Simulation summary

| formula | system | theory | remark | result |
|---|---|---|---|---|
| Pt(111) (clean surface) | W atom (in C5O5W; bonded to 5 C, and to 2 Pt of the surface) of the adsorbed product of the step W(CO)6 → W(CO)5* + CO*, areal coverage of 0.94 per square nanometer | PBEsol ΔSCF on r2SCAN+rVV10 geometries | its lab check passed, but had no case like this; the program warned about the relaxation's electronic state; its calibration, in a metal, may not carry over; the product may have lower forms; less sure for a transition metal in a compound | W 4f7/2 binding energy (referenced to the Fermi level, calibrated to one measured line) 31.07 eV |
| SiO2 on 3C-SiC(001) | O atom (bonded to 2 Si at 1.60 to 1.63 Å with an angle of 120°; at the interface) in a stack | HSE06 ΔSCF | atoms' shifts narrowly missed their lab check; one small model of the interface | O 1s chemical shift from the average binding energy in the bulk-like region of the amorphous SiO2 -0.83 eV |
| amorphous InZnO_x (In/Zn = 1/5) | O atom (bonded to 1 In and 3 Zn; 2.86 Å from the defect) at an O vacancy holding two H (charge +2; as one H on metal and a hydroxyl; the missing O was bonded to 2 In and 2 Zn; nearest metals Zn at 1.8 Å, In at 2.4 Å, In at 2.4 Å, Zn at 2.8 Å and Zn at 3.6 Å) | r2SCAN | such values missed their lab check; a learned potential made the glass | C_Q(¹⁷O) -3.06 MHz; electric field gradient asymmetry parameter 0.36 |
| OH/H-terminated AlN(10-10) (one OH on each top-layer Al, one H on each top-layer N) | W atom (in F6W; bonded to 6 F, and to O of the surface) of reacted WF6 (turned into F6OW (with O from the slab, on Al)), areal coverage of 1.08 per square nanometer | PBEsol ΔSCF on r2SCAN+rVV10 geometries | not checked against measurements; the surface is metastable, as it has a lower form; other products may be lower; less sure, as electrons probably drifted into a level that the hole pulls down; less sure for a transition metal in a compound | tungsten 4f7/2 core-electron binding energy shift (ΔCEBE) from W bonded to 6 F in gaseous WF6 -3.59 eV |